Compound  Theory  Remark  Result
gas-phase reaction Ge2H6 + HF → GeH3F + GeH4  r²SCAN-D4//PBE0-D3(BJ)  not checked against measurements  reaction enthalpy at 298 K -25.3 kJ/mol
gas-phase reaction SeH(CF3) → Se + CHF3  PBE0-D3(BJ)  not checked against measurements  reaction enthalpy at 298 K 144.2 kJ/mol; reaction entropy at 298 K and 1 bar 116 J/(mol K)
the gas-phase reaction PdCp(allyl) + HF → Pd(allyl)F + CpH  ωB97M-V//PBE0-D3(BJ)  not checked against measurements  reaction enthalpy at 298 K 102.5 kJ/mol; Gibbs energy of reaction at 298 K and 1 bar 90 kJ/mol; Gibbs energy of reaction at 500 K and 1 bar 81 kJ/mol; Gibbs energy of reaction at 700 K and 1 bar 74 kJ/mol
the gas-phase reaction AlEt3 + HF → AlEt2F + C2H6  PBE0-D3(BJ)  -  reaction enthalpy at 298 K -195.6 kJ/mol; reaction entropy at 298 K and 1 bar 15 J/(mol K)